Sr5P8 (space group C2/m, monoclinic), N_P, site 4i at 0.29 0 0.74, in the growth that favours it most; r2SCAN+rVV10 with HSE06 band edges; defect formation energy ΔHD,q (q = 0, EF = EV): 1.23 eV; defect formation energy ΔHD,q (q = -1, EF = EV): 3.73 eV; defect formation energy ΔHD,q (q = -2, EF = EV): 5.48 eV